Calculated properties

NaAgCl2 (P2/m), neutral vacancy on the silver sublattice (V_{Ag}) (site 2 of 2), supercell of 24 atoms / GGA-PBE / total spin magnetic moment of the cell: 1 μB / largest on-site spin moment: 0.229 μB